Simulation summary

PtAu₂Zn₄ (Cmmm, orthorhombic) | DFT (r2SCAN) | colour CIELAB (L*) 88 | colour CIELAB (a*) -4 | colour CIELAB (b*) 16 | colour CIELAB (C*) 16
Ni2Ge (Pmmn) | DFT (r2SCAN) | colour CIELAB (L*) 79 | colour CIELAB (a*) 1 | colour CIELAB (b*) 11 | colour CIELAB (C*) 11
Ni₆AlGe (P4/mmm, tetragonal) | DFT (r2SCAN) | colour CIELAB (L*) 82 | colour CIELAB (a*) 0.00 | colour CIELAB (b*) 7 | colour CIELAB (C*) 7
Sc4AgAl3 (P4/mmm) | DFT (r2SCAN) | colour CIELAB (L*) 80 | colour CIELAB (a*) 0.00 | colour CIELAB (b*) 4 | colour CIELAB (C*) 4
Y5SiS4 (I4/m) | DFT (r2SCAN) | colour CIELAB (L*) 55 | colour CIELAB (a*) -7 | colour CIELAB (b*) -3 | colour CIELAB (C*) 8
YMg₄Pd₂ (P4₂/mnm, tetragonal) | DFT (r2SCAN) | colour CIELAB (L*) 89 | colour CIELAB (a*) -2 | colour CIELAB (b*) 12 | colour CIELAB (C*) 13
BaC8 (P6/mmm) | DFT (r2SCAN) | colour CIELAB (L*) 81 | colour CIELAB (a*) -2 | colour CIELAB (b*) 13 | colour CIELAB (C*) 13
Cr2RhPt (I-4m2) | DFT (r2SCAN) | colour CIELAB (L*) 84 | colour CIELAB (a*) -1 | colour CIELAB (b*) 4 | colour CIELAB (C*) 4